Computed values

crystal; case; theory; remark; result
pristine ruthenium (0001) substrate; "surface Ru atom (bonded to 9 Ru, and to N of the adsorbate; 0.1 Å above the adsorbate-free surface's top heavy atom; one of 3 alike) beside intact adsorbed SiH(NMe2)3, coverage 0.99 per nm²"; r²SCAN+rVV10; at best metastable, as a reacted form is lower; "Ru-Ru bond length (min) 2.63 angstrom; maximum bond distance r_max(Ru–Ru) 2.79 angstrom; substrate–adsorbate bond distance d(Ru–N) 2.23 angstrom"
product complex of the gas-phase protolysis Sc(N(CH3)2)3 + HCl → Sc(N(CH3)2)2Cl + HN(CH3)2; singlet; PBE0-D3(BJ)//ωB97X-D3(BJ); not checked against measurements; enthalpy relative to the separated reactants at 298 K -260.6 kJ mol⁻¹